First-principles data

At the PET-MAD-S 1.6 (machine-learned potential) level, PbZnSe2 (lead zinc selenide) (P3m1) shows a formation energy of -0.61 eV/atom. According to SevenNet-l3i5 (machine-learned potential), Sc2AlSb3 (scandium aluminum antimonide) (P-6m2) has a formation energy of -0.59 eV/atom.